Simulation summary

crystal, case, theory, remark, result
hydroxylated monoclinic HfO2(001) surface (7.6 bridging OH/nm²), "Cl atom (bonded to Cl, and to Hf of the surface; accepting an H bond from O) of intact adsorbed Cl2, coverage = 0.95/nm2", r2SCAN ΔSCF on r2SCAN+rVV10 geometries, "not checked against measurements; less sure, as electrons probably drifted into a level that the hole pulls down", Cl 2p3/2 binding energy shift relative to Cl bonded to Cl in gas-phase Cl2 -2.03 eV; ΔBE_final-state(Cl 2p3/2) relative to Cl bonded to Cl in Cl2(g) -2.32 eV
TiN(111) slab capped by a complete layer of NH in place of the next N plane, "Cl atom (in BCl2; bonded to B; accepting 2 H bonds from N; one of 2 alike) of the adsorbed product of the step N-H* + BCl3 → N-BCl2* + HCl, coverage = 1.08/nm2", r2SCAN ΔSCF on r2SCAN+rVV10 geometries, not checked against measurements; an idealized termination; the product may have lower forms; the hole is probably overscreened in this small cell, "Cl 2p3/2 binding energy shift relative to Cl bonded to B in gas-phase BCl3 (work function of the adsorbate-free surface added) -4.16 eV; Cl 2p3/2 BE shift due to final-state effects, referenced to Cl bound to B in BCl3 vapor (WF of the adsorbate-free surface added to the BE) -2.12 eV"
"bare cubic TaN(100), distorted", "Cl atom (bonded to Ta of the surface) of adsorbed atomic Cl, coverage 0.65 per nm²", RPBE ΔSCF on r2SCAN+rVV10 geometries, "not checked against measurements; the thin slab distorts; the surface is metastable, as it has a lower form; the slab is probably too thin, so it may be 0.4 eV off", Cl 2p3/2 binding energy shift relative to Cl bonded to H in gas-phase HCl (work function of the adsorbate-free surface added) -5.71 eV
"fluorinated wurtzite ZnO(10-10), with 11.9 F per nm²", "Cl atom (bonded to 2 Zn of the surface) of reacted SiHCl3 (split into Cl2HSi (on O) and Cl (on Zn)), coverage 0.75 per nm²", r2SCAN ΔSCF on r2SCAN+rVV10 geometries, "not checked against measurements; the surface is metastable, as it has a lower form; other products may be lower", "chemical shift ΔE_b of the chlorine 2p3/2 binding energy relative to chlorine bonded to silicon in SiHCl3 vapour -0.96 eV; Cl 2p3/2 binding-energy shift excluding final-state relaxation, relative to Cl bound to Si in gaseous SiHCl3 0.37 eV; final-state term of ΔBE(Cl 2p3/2) vs. gas-phase SiHCl3 (reference Cl bonded to Si) -1.33 eV"
bare (111)-oriented rhodium surface, "Cl atom (bonded to Nb, and to Rh of the surface; one of 2 alike) of intact adsorbed NbCl5, coverage = 1.01/nm2", PBEsol ΔSCF on r2SCAN+rVV10 geometries, "not checked against measurements; at best metastable, as a reacted form is lower", "ΔE_B(Cl 2p3/2) + Φ(adsorbate-free surface), relative to the average over 5 Cl bonded to Nb in gaseous NbCl5 -1.92 eV"
"dimerized Si(100) (2×1) with a monolayer of H, one on each dimer atom", "Cl atom (bonded to Nb; Cl-Nb 2.33 Å; one of 4 alike) of intact adsorbed NbCl5, coverage = 0.85/nm2", r2SCAN ΔSCF on r2SCAN+rVV10 geometries, "not checked against measurements; less sure, as electrons probably drifted into a level that the hole pulls down", Cl 2p3/2 binding energy shift with respect to the mean Cl bonded to Nb in the free NbCl5 molecule (5 atoms) -2.14 eV; ΔE_FS(Cl 2p3/2) relative to the mean over 5 Cl atoms bonded to Nb in gaseous NbCl5 -1.43 eV
"β-Si3N4(0001) (6.0 NH2/nm², 6.0 NH/nm²)", "Cl atom (in Cl2H3N2Si; bonded to Si; one of 2 alike) of the adsorbed product of the step N-SiCl3* + N2H4 → N-SiCl2(NHNH2)* + HCl (earlier: SiCl4 binds at N-H and loses Cl as HCl), coverage = 0.67/nm2", PBEsol ΔSCF on r2SCAN+rVV10 geometries, not checked against measurements; the product may have lower forms, chemical shift ΔE_b of the chlorine 2p3/2 binding energy relative to chlorine bonded to silicon in SiCl4 vapour -2.52 eV
pristine (110) facet of rutile-type TiO2, "Cl atom (in Cl3Si; bonded to Si, and to Ti of the surface; Cl-Si 2.18 Å, Cl-surface Ti 2.66 Å) of the adsorbed product of the step Si2Cl6 → SiCl3* + SiCl3* (SiCl3 = trichlorosilyl), coverage = 0.87/nm2", HSE06 ΔSCF on r2SCAN+rVV10 geometries, not checked against measurements; the product may have lower forms, chemical shift ΔE_b of the chlorine 2p3/2 binding energy relative to chlorine bonded to silicon in Si2Cl6 vapour -1.71 eV
pristine In0.5Ga0.5As (110) facet, "Cl atom (in ClH2Si; bonded to Si) of reacted SiH2Cl2 (split into ClH2Si (on As) and Cl (on Ga)), coverage = 0.69/nm2", PBEsol ΔSCF on r2SCAN+rVV10 geometries, not checked against measurements; the alloy is an ordered stand-in; other products may be lower, chemical shift ΔE_b of the chlorine 2p3/2 binding energy relative to chlorine bonded to silicon in SiH2Cl2 vapour -1.70 eV
clean α-Al2O3(0001) slab, "Cl atom (in Cl5W; bonded to W; one of 3 alike) of reacted WCl6 (split into Cl5OW (with O from the slab, on Al) and Cl (on Al)), coverage = 0.73/nm2", HSE06 ΔSCF on r2SCAN+rVV10 geometries, "not checked against measurements; other products may be lower; less sure, as electrons probably drifted into a level that the hole pulls down", chemical shift ΔE_b of the chlorine 2p3/2 binding energy relative to chlorine bonded to tungsten in WCl6 vapour -1.07 eV
pristine AlN (10-10) facet, "Cl atom (in Cl4Ta; bonded to Ta, and to Al of the surface; one of 3 alike) of reacted TaCl5 (split into Cl4Ta (on Al and N) and Cl (on Al)), coverage = 1.08/nm2", PBEsol ΔSCF on r2SCAN+rVV10 geometries, not checked against measurements; other products may be lower, Cl 2p3/2 binding energy shift with respect to the mean Cl bonded to Ta in the free TaCl5 molecule (5 atoms) -1.36 eV
bare (111)-oriented copper surface, "Cl atom (in Cl3Mo; bonded to Mo, and to 2 Cu of the surface) of the adsorbed product of the step MoCl4* → MoCl3* + Cl* (earlier: MoCl5 dissociates at its bond to Cl), coverage = 1.14/nm2", RPBE ΔSCF on r2SCAN+rVV10 geometries, not checked against measurements; the product may have lower forms, Cl 2p3/2 binding energy shift relative to Cl bonded to H in gas-phase HCl (work function of the adsorbate-free surface added) -4.22 eV
bare (111)-oriented platinum surface, "Cl atom (in Cl3Si; bonded to Si; one of 2 alike) of reacted SiHCl3 (split into Cl3Si (on Pt) and H (on Pt)), coverage = 0.94/nm2", RPBE ΔSCF on r2SCAN+rVV10 geometries, not checked against measurements; other products may be lower, Cl 2p3/2 binding energy shift relative to Cl bonded to Si in gas-phase SiHCl3 (work function of the adsorbate-free surface added) -2.15 eV
"clean In2O3(111) (bixbyite, space group Ia-3)", "Cl atom (bonded to 2 In of the surface) of reacted ZrCl4 (split into Cl3Zr (on In and O) and Cl (on In)), coverage = 0.56/nm2", r2SCAN ΔSCF on r2SCAN+rVV10 geometries, not checked against measurements; other products may be lower, "chemical shift ΔE_b of the chlorine 2p3/2 binding energy relative to chlorine bonded to zirconium in ZrCl4 vapour -2.66 eV; Cl 2p3/2 binding-energy shift excluding final-state relaxation, relative to Cl bound to Zr in gaseous ZrCl4 -1.13 eV; final-state term of ΔBE(Cl 2p3/2) vs. gas-phase ZrCl4 (reference Cl bonded to Zr) -1.53 eV"
clean C54-TiSi2(001), "Cl atom (in Cl3Mo; bonded to Mo) of reacted MoCl5 (split into Cl3Mo (on Si and Ti) and 2 × Cl (on Ti)), coverage = 0.64/nm2", PBEsol ΔSCF on r2SCAN+rVV10 geometries, "not checked against measurements; the thin slab distorts; the surface is metastable, as it has a lower form; may be in another magnetic state; other products may be lower", Cl 2p3/2 binding energy shift relative to Cl bonded to H in gas-phase HCl (work function of the adsorbate-free surface added) -6.04 eV
bare (111)-oriented aluminum surface, "Cl atom (in Cl4W; bonded to W; one of 2 alike) of the adsorbed product of the step WCl5 → WCl4* + Cl*, coverage = 0.91/nm2", r2SCAN ΔSCF on r2SCAN+rVV10 geometries, not checked against measurements; the product may have lower forms, "Cl 2p3/2 binding energy shift relative to Cl bonded to H in gas-phase HCl (work function of the adsorbate-free surface added) -5.18 eV; Cl 2p3/2 BE shift, initial-state part (adsorbate-free surface WF added, reference: Cl bonded to H in gas-phase HCl) -1.07 eV; Cl 2p3/2 BE shift due to final-state effects, referenced to Cl bound to H in HCl vapor (WF of the adsorbate-free surface added to the BE) -4.11 eV"
"hydroxylated monoclinic ZrO2(-111), with 4.5 bridging OH per nm²", "Cl atom (in Cl2Hf; bonded to Hf) of the adsorbed product of the step O-H* + O-HfCl3* → (O)2HfCl2* + HCl (earlier: HfCl4 binds at O-H and loses Cl as HCl), coverage 0.75 per nm²", HSE06 ΔSCF on r2SCAN+rVV10 geometries, not checked against measurements; the product may have lower forms, chemical shift ΔE_b of the chlorine 2p3/2 binding energy relative to chlorine bonded to hafnium in HfCl4 vapour -3.41 eV
bare (0001)-oriented cobalt surface, "Cl atom (bonded to 3 Co of the surface) of the adsorbed product of the step SiCl4 → SiCl3* + Cl*, coverage = 1.19/nm2", PBEsol ΔSCF on r2SCAN+rVV10 geometries, not checked against measurements; the product may have lower forms, Cl 2p3/2 binding energy shift relative to Cl bonded to Si in gas-phase SiCl4 (work function of the adsorbate-free surface added) -2.91 eV